Calculated properties

[rev-vdW-DF2] germanium carbide [P6_3/mmc, hexagonal]: average volume per atom = 16.2 Å3/atom
[PET-OMat-S (machine-learned potential)] Al5Ni2 [C2/m, monoclinic]: average volume per atom = 14.0 Å3/atom
[PET-OMat-S (machine-learned potential)] Pt2TiZrSi2 [Pmn2_1, orthorhombic]: average volume per atom = 15.8 Å3/atom
[GGA-PBEsol] Eu2SeS [P4/mmm, tetragonal]: average volume per atom = 24.9 Å3/atom